Computed values

Within PBEsol, MgCdSc8Zr2 (space group I4/mmm, no. 139) is found to have a softest optical mode frequency at q = 0 (negative if unstable) of 70.05 cm^-1.
Within HSE06, silver selenate (Ag2SeO4) (space group Fddd, no. 70) is found to have a calculated smallest valence-to-conduction band gap at the same k-point of 2.273 eV.
SnHfO3 (space group P21/m, no. 11) was studied in mBEEF, where its ΔH_f equals -2.79 eV atom⁻¹.
Within SG4, BaCo2Si2 (space group I4/mmm, no. 139) is found to have an electronic density of states near the Fermi level (within about 0.2 eV) of 0.377 states/eV per atom.
Within MACE-MPA-0 (machine-learned potential), Y2Cu3Zn (space group Cm) is found to have a cell volume per atom of 18.7 Å^3/atom.
Within PBEsol, In5NP2As2 (space group R3m) (-2.4% biaxial strain in the (0001) plane) is found to have a softest optical mode frequency at q = 0 (negative if unstable) of 29.56 cm^-1.
Within rVV10, Sn3Ge2Te10 (space group P-3m1) is found to have an electronic density of states near the Fermi level (within about 0.4 eV) of 0.660 states/eV per atom.
Within MACE-MPA-0 (machine-learned potential), Au3SnBiSb (space group Cmcm, no. 63) (remark: doubtful: the cell and its end members may not have kept one structure) is found to have a mixing energy relative to Au3SnSb2 and Au3SnBi2 in the I4/mmm structure of 5.087 meV/atom.
Within LDA, NbCo5 (space group Cmmm, no. 65) is found to have an electronic density of states near the Fermi level (within about 0.2 eV) of 1.212 states/eV per atom, a spin polarisation near the Fermi level of -36.41 % and a largest local spin magnetic moment μ_spin of 1.164 μ_B.
Rb3Cu2I5 (space group Immm, no. 71) was studied in PBEsol, where its ⟨ε_∞⟩ equals 4.373 and its orientationally averaged refractive index in the long-wavelength limit equals 2.091.
Within rVV10, Ti3S3Se2Te (space group R3, no. 146) (+2.4% [0001] uniaxial strain) is found to have a cell volume per atom of 22.6 Å^3/atom.
hexagonal Sb2Te (-0.8% [1-100] uniaxial strain) was studied in TM, where its electronic density of states near the Fermi level (within about 0.2 eV) equals 0.077 states/eV per atom.
Within PBEsol+DMFT, Ti6O (space group P-31m, no. 162) (-1% [11-20] uniaxial strain) is found to have a highest long-lived on-site d-electron moment in the paramagnetic (PM) phase of 0.116 μ_B, a maximum instantaneous local moment of a d shell of 1.649 μ_B and a quasiparticle mass enhancement of 1.242.
GePb2Te3 (space group P-3m1) (at 4 GPa) was studied in PET-OMAD-S (machine-learned potential), where its cell volume per atom equals 28.5 Å^3/atom.
Within HSE06, ScLaAl2Si2 (space group P-3m1, no. 164) is found to have an elastic modulus C33 of 104.6 GPa, an elastic modulus C44 of 66.67 GPa, a ν (Hill average) of 0.218, a longitudinal wave speed c_L in a polycrystal of 6.419 km/s, an aggregate shear-wave velocity V_S of 3.853 km/s and a Debye temperature from elastic wave velocities of 465.9 K.
Al6As5Sb (space group P3m1, no. 156) (under biaxial strain of +3% in the (0001) plane) was studied in r2SCAN, where its strain-induced change in total energy equals 20.35 meV/atom and its mean in-plane normal stress in the tension-positive convention equals 4.343 GPa.